DFT results

Q: What does r2SCAN+rVV10 give for Bi2Sb3 (Cm)?
A: The rigidity modulus is 22.4 GPa, the Young's modulus of elasticity is 56.1 GPa, the Poisson's ratio is 0.25, the theoretical density is 7.95 g/cm³, the modulus of hydrostatic compression is 34.0 GPa and the A^U is 2.6.

Q: What does DFT (r2SCAN) give for VRh3In2 (P4/mmm)?
A: The rigidity modulus is 67.9 GPa, the Young's modulus of elasticity is 182 GPa, the Poisson's ratio is 0.34, the theoretical density is 10.5 g/cm³, the modulus of hydrostatic compression is 185 GPa and the A^U is 1.0.

Q: What does DFT (r2SCAN) give for ScZrAl2 (Pmmm)?
A: The rigidity modulus is 56.2 GPa, the Young's modulus of elasticity is 140 GPa, the Poisson's ratio is 0.25, the theoretical density is 4.09 g/cm³, the modulus of hydrostatic compression is 92.9 GPa and the A^U is 1.3.

Q: What does DFT (r2SCAN) give for CaSn (Cmcm)?
A: The rigidity modulus is 25.8 GPa, the Young's modulus of elasticity is 64.3 GPa, the Poisson's ratio is 0.24, the theoretical density is 4.35 g/cm³, the modulus of hydrostatic compression is 41.7 GPa and the A^U is 0.42.